PET-OMat-S (machine-learned potential) gives AlRu2Sc2 (space group Immm, #71) ((001) plane strained biaxially by +1.6%) (remark: without LO-TO splitting) a highest phonon wavenumber at q = 0 (without LO–TO splitting) of 351 cm^-1.